When WRu (Pm-3m) (on the lattice of TiRu) is calculated with DFT-HSE06, the total magnetic moment per atom is 0.7 μ_B/atom. When LuMn₂B₆ (Immm) is calculated with DFT-PBEsol, the total magnetic moment per atom is 0.1 μ_B/atom.